Simulation summary

At the PBEsol level, tetragonal B2 C2 Ca1 (No. 140) shows a mean linear thermal expansion at 300 K in the full quasi-harmonic approximation by PBEsol of 8.1 10⁻⁶/K and a share of the other modes' expansion at 300 K that stiffening modes cancel, by PBEsol of 2 %.